DFT-PBEsol gives a neutral calcium vacancy (VCa) in CaCu$_{2}$Zn$_{2}$ (I4/mmm) (25-atom cell, chemical potentials of the pure elements) a formation energy of 3.29 eV.
DFT (r2SCAN) predicts that a neutral strontium vacancy (VSr) in SrLaSi$_{4}$ (I$\bar{4}$m2) (30-atom cell, chemical potentials of the pure elements) (remark: doubtful) has a formation energy of 3.12 eV.